DFT results

Calculations on the point defect Te_{Bi} in Sr3Bi2 (tristrontium dibismuthide) [#148] (8.33% Te) with r2SCAN yield a computed gap between filled and empty levels of 0.024 eV.
Calculations on the (100) surface of HfGeO4 [I41/amd] (10.0 Å film) with HSE12s yield an electron affinity of 3.2 eV.
With BEEF-vdW, we obtain for CrMoCN(11-20) [#156] (7.0 Å film) a work function of 4.4 eV.
With r2SCAN, we obtain for Cs2NbBr2I4(001) [#12] (13.1 Å film) a work function of 4.2 eV.
With PBEsol, we obtain for the point defect Sn_{Nb} in fergusonite yttrium niobate [#15] (1 in 4) a net spin moment of the cell of 1 μB and a largest spin moment on one atom of 0.196 μB.
Calculations on Sr2NiPdIn2 [#31] with r2SCAN yield a density of states within about 0.4 eV of the Fermi level of 0.576 states/eV per atom and an energy of mixing from SrPdIn and SrNiIn in the Pnma structure of 1.307 meV/atom.
With HSE06, we obtain for Ti2WAl(110) [#123] (6.8 Å film) a work function of 4.7 eV.
With r2SCAN, we obtain for Ba4N4ClF [#5] a volume of 22 Å³ per atom.